First-principles data

Formula; Space group; Method; Enthalpy of formation [eV per atom]
Ho4IrIn; F-43m; r2SCAN meta-GGA; -0.70
Sr3Pt2Sb4; C2/m; r2SCAN+rVV10; -0.91